Computed values

crystal	symmetry	case	method	IP [eV]
Zn₂Sn₂As₃N	No. 5	(001) face	DFT-r2SCAN	5.02
Zr₃O₃N₂	No. 63	(110) face	DFT-r2SCAN	5.55
1T-platinum(IV) selenide	No. 164	(0001) face	r2SCAN+rVV10	5.15
zinkosite (zinc(II) sulfate)	-	(011) face	DFT-r2SCAN	8.16
zircon-type lutetium(III) phosphate	No. 141	(100) face	DFT-r2SCAN	7.70
Cu₂Al₂Te₃S	No. 5	(101) face	r2SCAN+rVV10	5.17
CaFe2O4-type strontium indium oxide	-	(100) face	DFT-r2SCAN	3.43
BaBiO(BO3)	Pnma	(101) surface	r2SCAN+rVV10	5.75
LiGaS2	Pna21	(010) surface	DFT-r2SCAN	6.61
β-MnS	F-43m	(110) surface	r2SCAN+rVV10	5.82
strontium thioaluminate	No. 166	(0001) face	r2SCAN+rVV10	5.76
Sr₃Ge₂O₇	No. 139	(001) face	r2SCAN+rVV10	3.84